We ran transition-state theory on r2SCAN+rVV10 on the reaction O-H* + BCl3 → O-BCl2* + HCl on non-crystalline SiO2 with 4.1 surface OH groups per square nanometer (1.45 nm² cell, gas at 10 Pa) (remark: this method missed its lab check on sticking probabilities; one patch of a glass that a learned potential made; the slab has a lower form) and found that its log10 of the net rate per site in s⁻¹, ignoring competing reactions (150 °C) is 4.4, its log10 of the net rate per site in s⁻¹, ignoring competing reactions (250 °C) is 4.3, its log10 of the net rate per site in s⁻¹, ignoring competing reactions (350 °C) is 4.0 and its log10 of the net rate per site in s⁻¹, ignoring competing reactions (450 °C) is 3.6.